{"formula": "monoclinic CaGe2O7Ti", "sg": "C2", "xc": "r2SCAN meta-GGA", "effective hole mass 5° away from the [10−1] direction [m₀]": 1.5, "effective hole mass 15° away from the [101] direction [m₀]": 7.7, "effective mass of holes in the b direction [m₀]": 8.6}
{"formula": "monoclinic FeO4Pb", "sg": "P2/c", "xc": "r2SCAN+U", "effective hole mass 13° away from the [10−1] direction [m₀]": 2.5, "effective hole mass 19° away from the [101] direction [m₀]": 5.7, "effective mass of holes in the b direction [m₀]": 9.0}
{"formula": "trigonal O8P3Rb", "sg": "P-3", "xc": "r2SCAN meta-GGA", "hole effective mass mh* in the (001) plane [m₀]": 4.0, "effective mass of holes in the c direction [m₀]": 3.0}
{"formula": "monoclinic FO4Sb3", "sg": "Cc", "xc": "r2SCAN meta-GGA", "effective mass of holes in the c direction [m₀]": 3.0, "effective mass of holes in the b direction [m₀]": 6.1}
{"formula": "In3O2F5", "sg": "Pnma", "xc": "r2SCAN meta-GGA", "m*h,a [m₀]": 0.74}
{"formula": "orthorhombic C2H2K2N8O5", "sg": "Pnna", "xc": "r2SCAN+rVV10", "effective mass of holes in the b direction [m₀]": 24, "m*h,a [m₀]": 24, "effective mass of holes in the c direction [m₀]": 31}
{"formula": "orthorhombic La4O8Si", "sg": "Pnma", "xc": "r2SCAN meta-GGA", "effective mass of holes in the c direction [m₀]": 1.3, "effective mass of holes in the b direction [m₀]": 4.2}
{"formula": "2H-AgCoO2", "sg": "P63/mmc", "xc": "r2SCAN+U", "hole effective mass mh* in the (001) plane [m₀]": 3.4, "effective mass of holes in the c direction [m₀]": 3.6}
{"formula": "Na3MnRh3S8", "sg": "R-3m", "xc": "r2SCAN meta-GGA", "hole effective mass mh* in the (001) plane [m₀]": 2.6, "effective mass of holes in the c direction [m₀]": 1.7}
{"formula": "monoclinic BLi3O7SiSn", "sg": "P21/m", "xc": "r2SCAN meta-GGA", "hole effective mass at 7 degrees from the direction perpendicular to the ab plane [m₀]": 4.4, "hole eff. mass (7° from a) [m₀]": 12, "effective mass of holes in the b direction [m₀]": 36}
{"formula": "triclinic Cl10RuY6", "sg": "P-1", "xc": "r2SCAN+rVV10", "effective hole mass 9° away from the [10−1] direction [m₀]": 7.0, "effective hole mass 12° away from the [1−11] direction [m₀]": 8.4}
{"formula": "monoclinic CuHoO8W2", "sg": "P2/c", "xc": "r2SCAN meta-GGA", "hole effective mass at 10° from the c axis [m₀]": 1.6, "effective mass of holes at 10° to the bc-plane normal [m₀]": 4.1, "effective mass of holes in the b direction [m₀]": 11}
{"formula": "rhombohedral I2InRb", "sg": "R-3m", "xc": "r2SCAN+rVV10", "hole effective mass mh* in the (001) plane [m₀]": 3.0, "effective mass of holes in the c direction [m₀]": 5.2}
{"formula": "CsTcH2F8", "sg": "P-1", "xc": "r2SCAN meta-GGA", "hole effective mass mh* at 7° from [010] [m₀]": 20}
{"formula": "tetragonal CsF4Ga", "sg": "P4/mmm", "xc": "r2SCAN meta-GGA", "hole effective mass mh* in the (001) plane [m₀]": 3.8, "effective mass of holes in the c direction [m₀]": 3.2}
{"formula": "orthorhombic CdF7TlZr", "sg": "Cmcm", "xc": "r2SCAN meta-GGA", "effective mass of holes in the b direction [m₀]": 2.6, "m*h,a [m₀]": 8.3, "effective mass of holes in the c direction [m₀]": 19}
{"formula": "orthorhombic OSeSrZn", "sg": "Cmc21", "xc": "r2SCAN meta-GGA", "m*h,a [m₀]": 0.30, "effective mass of holes in the b direction [m₀]": 1.4, "effective mass of holes in the c direction [m₀]": 2.9}
{"formula": "rhombohedral Br8CaNa3Tl3", "sg": "R-3m", "xc": "r2SCAN+rVV10", "hole effective mass mh* in the (001) plane [m₀]": 2.1, "effective mass of holes in the c direction [m₀]": 0.39}
{"formula": "monoclinic Cs2O2Zn", "sg": "P21/c", "xc": "r2SCAN meta-GGA", "effective hole mass 7° away from the [10−1] direction [m₀]": 10, "effective hole mass 23° away from the [101] direction [m₀]": 16, "effective mass of holes in the b direction [m₀]": 26}
{"formula": "triclinic C26H30N4S4", "sg": "P-1", "xc": "r2SCAN+rVV10", "hole effective mass at 2° from the c axis [m₀]": 0.73, "hole effective mass mh* at 17° from [010] [m₀]": 7.1, "effective mass of holes at 4° to the bc-plane normal [m₀]": 13}
{"formula": "Na2Cu5Si4O14", "sg": "P-1", "xc": "r2SCAN meta-GGA", "hole effective mass at 42 degrees from the direction perpendicular to the ab plane [m₀]": 13, "effective mass of holes at 24° to the bc-plane normal [m₀]": 39}
{"formula": "orthorhombic ClH2O2Yb", "sg": "Pnma", "xc": "r2SCAN+rVV10", "effective mass of holes in the c direction [m₀]": 1.0, "m*h,a [m₀]": 4.7, "effective mass of holes in the b direction [m₀]": 5.2}
{"formula": "tetragonal Ba2HfO4", "sg": "I4/mmm", "xc": "r2SCAN meta-GGA", "hole effective mass mh* in the (001) plane [m₀]": 3.4, "effective mass of holes in the c direction [m₀]": 0.94}
{"formula": "trigonal CrF6KPb", "sg": "P-31c", "xc": "r2SCAN+U", "hole effective mass mh* in the (001) plane [m₀]": 5.5, "effective mass of holes in the c direction [m₀]": 4.9}
{"formula": "MgCrP2O7", "sg": "C2", "xc": "r2SCAN+U", "effective hole mass 13° away from the [10−1] direction [m₀]": 7.0, "effective mass of holes in the b direction [m₀]": 17}
{"formula": "HgMnCl6", "sg": "R-3m", "xc": "r2SCAN+U+rVV10", "hole effective mass mh* in the (001) plane [m₀]": 4.3, "effective mass of holes in the c direction [m₀]": 1.8}
{"formula": "monoclinic Ba3MoO9Y2", "sg": "C2/c", "xc": "r2SCAN meta-GGA", "effective mass of holes in the b direction [m₀]": 3.6, "mh* normal to the bc plane [m₀]": 4.6, "effective mass of holes in the c direction [m₀]": 15}
{"formula": "trigonal BaMg2P2", "sg": "P-3m1", "xc": "r2SCAN+rVV10", "hole effective mass mh* in the (001) plane [m₀]": 0.64, "effective mass of holes in the c direction [m₀]": 0.86}
{"formula": "trigonal Cl6Cs3Cu2Na", "sg": "P-3m1", "xc": "r2SCAN+rVV10", "hole effective mass mh* in the (001) plane [m₀]": 6.1}
{"formula": "rhombohedral F6RuY", "sg": "R-3", "xc": "r2SCAN meta-GGA", "hole effective mass mh* in the (001) plane [m₀]": 20, "effective mass of holes in the c direction [m₀]": 10}
{"formula": "orthorhombic CsFe2S3", "sg": "Cmcm", "xc": "r2SCAN+rVV10", "effective mass of holes in the c direction [m₀]": 3.6, "m*h,a [m₀]": 11, "effective mass of holes in the b direction [m₀]": 20}
{"formula": "monoclinic CsF3Rb", "sg": "Cm", "xc": "r2SCAN meta-GGA", "m*h,a [m₀]": 18, "effective mass of holes in the b direction [m₀]": 28}